Simulation summary

1. RbKAu4P2 (#82): DFT-r2SCAN (remark: doubtful) orientationally averaged electronic relative permittivity εr,∞ 9.711, orientationally averaged refractive index in the long-wavelength limit 3.116
2. Rb2Ra2S3 (#12): DFT-PBEsol orientationally averaged electronic relative permittivity εr,∞ 3.608, orientationally averaged refractive index in the long-wavelength limit 1.899
3. Mg3ZnSe4 (#166): DFT-PBEsol (remark: doubtful) orientationally averaged electronic relative permittivity εr,∞ 7.821, directionally averaged lattice thermal conductivity κL at 300 K 1.400 W/mK, phonon thermal conductivity κph in the plane normal to c at 300 K 1.387 W/mK, lattice thermal conductivity in the c direction at 300 K 1.425 W/mK, mean phonon thermal conductivity κph at 300 K, excluding phonon-isotope scattering 1.411 W/mK, orientationally averaged refractive index in the long-wavelength limit 2.797
4. Rb2PdF6 (#164), at 5 GPa: AM05 orientationally averaged electronic relative permittivity εr,∞ 2.751, orientationally averaged refractive index in the long-wavelength limit 1.659, Δn (ne − no) -0.046
5. Lu2Si2O7 (C2/m): AM05 orientationally averaged electronic relative permittivity εr,∞ 3.276, orientationally averaged refractive index in the long-wavelength limit 1.810 [measured: Lu2Si2O7 (C2/m): refractive index 1.74 (Ce-doped)]
6. Ag2AlBTe4 (#82): DFT-PBEsol (remark: doubtful) orientationally averaged electronic relative permittivity εr,∞ 10.50, orientationally averaged refractive index in the long-wavelength limit 3.240
7. SrMgCdAs2O8 (#146): AM05 orientationally averaged electronic relative permittivity εr,∞ 3.514, orientationally averaged refractive index in the long-wavelength limit 1.875, Δn (ne − no) -0.024
8. Cs5CuO2Te (#123), at 0.5 GPa: DFT-PBEsol (remark: doubtful) orientationally averaged electronic relative permittivity εr,∞ 3.930, orientationally averaged refractive index in the long-wavelength limit 1.982
9. Mg2PAs3 (#36): DFT-PBEsol (remark: doubtful) orientationally averaged electronic relative permittivity εr,∞ 12.34, orientationally averaged refractive index in the long-wavelength limit 3.512
10. Al2Te3 (#9), at 2 GPa: DFT-PBEsol (remark: doubtful) orientationally averaged electronic relative permittivity εr,∞ 9.426, orientationally averaged refractive index in the long-wavelength limit 3.070
11. Cs2GaCl5 (I4mm): BLYP orientationally averaged electronic relative permittivity εr,∞ 2.378, orientationally averaged refractive index in the long-wavelength limit 1.542, Δn (ne − no) -0.043
12. BaSrLa4Zn2O10 (#97): r2SCAN+D3(BJ)-ATM orientationally averaged electronic relative permittivity εr,∞ 4.405, orientationally averaged refractive index in the long-wavelength limit 2.099, Δn (ne − no) -0.038
13. B4NP2As (#8): DFT-r2SCAN (remark: doubtful) orientationally averaged electronic relative permittivity εr,∞ 8.593, orientationally averaged refractive index in the long-wavelength limit 2.931
14. Ca4AsP11 (P1): DFT-PBEsol (remark: doubtful) orientationally averaged electronic relative permittivity εr,∞ 12.40, orientationally averaged refractive index in the long-wavelength limit 3.521
15. K2ZnPbO4 (#10): DFT-PBEsol (remark: doubtful) orientationally averaged electronic relative permittivity εr,∞ 4.435, orientationally averaged refractive index in the long-wavelength limit 2.106
16. ZnGa2SSe3 (#1): DFT-r2SCAN orientationally averaged electronic relative permittivity εr,∞ 6.428, orientationally averaged refractive index in the long-wavelength limit 2.535
17. Al3BP3As (Pmm2), -1.5% biaxial strain in the (001) plane: DFT-PBEsol (remark: doubtful) orientationally averaged electronic relative permittivity εr,∞ 9.844, orientationally averaged refractive index in the long-wavelength limit 3.138
18. Li2AcBSe2S2 (#42): r2SCAN+D3(BJ)-ATM orientationally averaged electronic relative permittivity εr,∞ 5.697, orientationally averaged refractive index in the long-wavelength limit 2.387
19. CuSc4AlTe8 (#111): DFT-PBEsol (remark: doubtful) orientationally averaged electronic relative permittivity εr,∞ 8.686, orientationally averaged refractive index in the long-wavelength limit 2.947
20. Na2In3Br4Cl (#12): DFT-r2SCAN orientationally averaged electronic relative permittivity εr,∞ 4.522, orientationally averaged refractive index in the long-wavelength limit 2.127
21. K2PtSe2 (Immm): EV93 orientationally averaged electronic relative permittivity εr,∞ 5.495, orientationally averaged refractive index in the long-wavelength limit 2.344
22. ScInNb2S8 (#3): r2SCAN+D3(BJ)-ATM (remark: doubtful) orientationally averaged electronic relative permittivity εr,∞ 13.59, orientationally averaged refractive index in the long-wavelength limit 3.686
23. SrNiSeO6 (#149), at 6 GPa: DFT (LDA) (remark: doubtful) orientationally averaged electronic relative permittivity εr,∞ 5.771, orientationally averaged refractive index in the long-wavelength limit 2.402
24. Mg3NbSbO8 (#160): r2SCAN+D3(BJ) orientationally averaged electronic relative permittivity εr,∞ 3.402, orientationally averaged refractive index in the long-wavelength limit 1.845, Δn (ne − no) 0.043
25. LiAgIn2Te4 (I-4): DFT-r2SCAN (remark: doubtful) orientationally averaged electronic relative permittivity εr,∞ 7.711, orientationally averaged refractive index in the long-wavelength limit 2.777
26. In2SSe2 (#109): N12 orientationally averaged electronic relative permittivity εr,∞ 5.083, orientationally averaged refractive index in the long-wavelength limit 2.255
27. K2SnSeTe (#11): DFT-r2SCAN orientationally averaged electronic relative permittivity εr,∞ 5.927, orientationally averaged refractive index in the long-wavelength limit 2.435
28. SrGe2Te3 (P-3m1): DFT-PBEsol (remark: doubtful) orientationally averaged electronic relative permittivity εr,∞ 20.48, orientationally averaged refractive index in the long-wavelength limit 4.525